{"compound": "FrNaLiP", "space_group": "No. 31", "method": "DFT-PBEsol", "compression modulus [GPa]": 18}
{"compound": "SrCaAu2Ga2", "space_group": "P-3m1", "system": "(11-20) surface, 6.8 Å film", "method": "rev-vdW-DF2", "electron work function [eV]": 3.64}
{"compound": "Hf₅Ga₂N₃", "space_group": "No. 166", "system": "neutral Hf self-interstitial (Hfᵢ), cell size N_atoms = 40", "method": "DFT (r2SCAN)", "maximum host-atom displacement [angstrom]": 1.873}
{"compound": "CuGeSiP3", "system": "(010) film, about 8 Å thick (on the ordered crystal's own axes), with As for the outermost P", "method": "DFT (r2SCAN)", "IP [eV]": 5.18}